Simulation summary

A two-dimensional crystal of MoO$_3$ (biaxial in-plane strain ε = +3%) was studied in LDA, where its ionization potential equals 8.93 eV.